Computed values

According to PBEsol, Si: the Si(001) surface with 1 C and 2 O added, structure 8a34e6 has an energy from the start of -0.07 eV.